First-principles data

crystal, system, theory, remark, result
reaction Rh(CH2CHCHCH2)(Cp)* → Rh(CH2CHCHCH2)* + (Cp)* on Rh(111) precovered with 7.6 CO per nm², slab cell with a surface area of 1.57 nm², rev-vdW-DF2, this method missed its lab check on clean surfaces' barriers, "apparent activation energy relative to the gas-phase reactant -2.40 eV; transition-state energy relative to that on the clean surface, both referenced to the gas phase 0.44 eV"
the reaction AlH2(Cp)* → AlH(Cp)* + H* on Al-terminated Ni2Al3(10-11), -, RPBE//rev-vdW-DF2, the top lies below the separated reactants or products, apparent activation energy relative to the gas-phase reactant -1.22 eV